First-principles data

Crystal  Symmetry  System  Method  Remark  Result
fluorinated monoclinic HfO₂(-111) with 18.3 × 10¹⁴ F atoms/cm²  -  one impact of a neutral 25 eV Ar atom, polar angle 75° from the surface normal, flight line 0.66 Å from F 1.8 Å over the top and 1.29 Å from F 1.0 Å over the top, slab temperature 0 K, depth = distance below the highest host atom, negative if above  r²SCAN molecular dynamics  one trajectory, not a mean  kinetic energy of the projectile (at 36.7 fs) 24.91 eV; kinetic energy of the projectile (at 42.7 fs) 24.84 eV; kinetic energy of the projectile (at 60.5 fs) 24.61 eV; kinetic energy of the projectile (at 75 fs) 17.79 eV; kinetic energy of the projectile (at 102.9 fs) 15.25 eV; kinetic energy of the projectile (at 125.6 fs) 15.27 eV
gaseous Se(OH)(OtBu)⁻  -  doublet, anion of: (tert-butoxo)(hydroxo)selenium  ωB97X-D3(BJ)  -  zero-point energy 3.739 eV
lone Mo adatom at a square-microfaceted A step on Ag(111)  -  -  transition-state theory on RPBE with r²SCAN+rVV10's prefactor  the same calculation in r2SCAN+rVV10 missed its lab check on barriers; the adatom is metastable, as it's lower once it enters or rearranges the surface  rate per path of hopping along the step's foot (25 °C) 6.6e+07 s⁻¹; rate per path of hopping along the step's foot (100 °C) 5.5e+08 s⁻¹; rate per path of hopping along the step's foot (250 °C) 6.1e+09 s⁻¹; rate per path of hopping along the step's foot (400 °C) 2.3e+10 s⁻¹
ordered Hf₀.₅Zr₀.₅O₂  No. 7  Rh replacing Hf, polar orthorhombic phase, Hf and Zr in alternate (001) planes, charge +1, spin 1, about C1 symmetry, nucleus: O with 1 Rh at 1.80 Å, 1 Hf at 2.48 Å and 1 Zr at 2.51 Å, 1.8 Å from the atom with the most spin  HSE06 hybrid DFT  -  net p spin on the atom (in its PAW sphere) 0.511 electrons
Y-substituted tetragonal HfO₂ (P42/nmc) at 12.5% of cation sites with compensating vacancies at 3.12% of O sites, in a clustered configuration with the dopants on neighbouring sites  -  no external stress, supercell composition Hf₂₈Y₄O₆₂  DFT-LDA  the same calculation in r2SCAN+rVV10 missed its lab check  energy relative to the polar Pca21 phase -13.8 meV per formula unit
H-covered Ge(111)  -  neutral S atom on Ge's site, 1.25 nm² cell  rev-vdW-DF2//r²SCAN+rVV10  r2SCAN+rVV10 missed its lab check; includes a rearrangement of the surface; the dopant has lost some of that site's bonds  segregation energy from the eighth atomic layer to the top atomic layer (negative if favourable) -0.60 eV
bimolecular gas-phase exchange RuOF₄ + TiCl₄ → RuOClF₃ + TiCl₃F  -  -  CCSD(T)//ωB97X-D3(BJ)  not checked against measurements; its basis overbinds saddles with such heavy atoms, so the barrier is probably too low  activation enthalpy at 298 K (from separated reactants, singlet path) 5.4 kJ/mol
isolated Zn atom on free-standing monolayer octahedral (1T) PtSe₂ with one Pt site vacant  -  -  r²SCAN+rVV10  not checked against measurements; may not be converged; a trap on the path costs more to leave; from below, a trap on the path costs more to leave; the highest hop lies on one face, not in the crossing; leaving the opening costs more  barrier to pass through the sheet from where it lands (from below) 1.68 eV
Ga-doped BaZrO₃ perovskite with 1 Ga on Zr sites and 1 interstitial hydrogen per 8 f.u.  -  lowest-energy configuration found, zero stress, space group P1, pseudocubic axes with a ≤ b ≤ c  DFT (PBEsol)  not checked against measurements; its symmetry isn't settled  lattice constant a 4.145 Å; lattice constant b 4.173 Å; lattice constant c 4.174 Å; volume per formula unit 72.20 Å³; mean bond angle at the anions that join octahedra 172.7 degrees; largest deviation of a cell angle from 90° 0.6 degrees
cubic zinc(II) sulfide  -  Ge replacing Zn, total magnetization (μB): 1 for q = +1, 0 for q = 0  r2SCAN meta-GGA  such energies were too low in their lab check  vertical emission energy if radiative (electron capture at charge +1) 0.90 eV; vertical photoionization energy (electron release from charge 0) 2.03 eV; vertical emission energy if radiative (hole capture at charge 0) 0.68 eV; vertical photoionization energy (hole release from charge +1) 1.81 eV
w-aluminum nitride  -  complex of O replacing N and Y replacing Al, charge 0, spin 1/2, about C1 symmetry, nucleus: Y with 4 N at 2.14 to 2.92 Å and 1 O at 2.22 Å, part of the defect, 2.99 Å from the atom with the most spin  HSE06 hybrid DFT  this charge is never the stable one; the isotropic part lacks core polarization  isotropic ⁸⁹Y hyperfine coupling a -75.2 MHz; axial ⁸⁹Y hyperfine coupling b (A∥ = a + 2b) -11.7 MHz
amorphous oxide with a metal composition of In:Ga:Zn = 4:1:1  -  H atom (neighbours Zn at 1.69 Å (which has 4 O), In at 1.80 Å (5 O); nearest O at 2.62 and 2.81 Å) at interstitial H (charge -1; as H on metal; nearest metals Zn at 1.7 Å, In at 1.8 Å, Ga at 2.8 Å, In at 3.3 Å and In at 3.4 Å)  LAK on r²SCAN geometries  such values missed their lab check, which had only other elements; a learned potential made the glass; usually not the lowest form at this charge  quadrupole coupling C_Q of ²H 0.067 MHz; field-gradient asymmetry η 0.38
zinc-blende cadmium telluride  -  Br replacing Te, charge +1, atom: Cd with 3 Te at 2.80 Å and 1 Br at 3.02 Å, 3.0 Å from the defect  r2SCAN meta-GGA  -  Bader charge of Cd (ground state) 0.65 e; change in the Bader charge of Cd (from the perfect crystal) 0.05 e
α-AlF3(01-12) at its fivefold site  -  ligand transfer F* + AlCl(CH3)2 → CH3* + AlFCl(CH3), which hands CH3 to a top Al atom (originally bonded to 5 F), 1.92 nm² cell  rev-vdW-DF2//r²SCAN+rVV10  r2SCAN+rVV10 missed its lab check on barriers; a higher saddle may lie on the way; a lower path may exist; the saddle may be that of another motion  activation barrier (from the adsorbed state) 0.75 eV; transition-state energy (relative to the separated reactants) -1.14 eV; reverse barrier (from the adsorbed products) 0.45 eV
reaction Ru(C6H6)(chd)* → Ru(C6H6)* + chd* on Al-terminated RuAl(100) precovered with 22.3 Ru per nm²  -  1.61 nm² cell, chd: 1,3-cyclohexadiene  harmonic transition-state theory on optB88-vdW//rev-vdW-DF2  the same calculation in rev-vdW-DF2 missed its lab check on clean surfaces' barriers; the search may have missed a lower arrangement of the layer; no saddle, and the path may rise further; may be too fast, as any rise to the separated fragments isn't counted  log10 of the reaction probability per collision from the gas (300 °C) 0.0
a-Ga₂O₃  -  O atom (bonded to 3 Ga at 1.80 to 2.15 Å), no defects, quench #6  HSE06 on r²SCAN geometries  such values missed their lab check; a learned potential made the glass  quadrupole coupling C_Q of ¹⁷O 5.31 MHz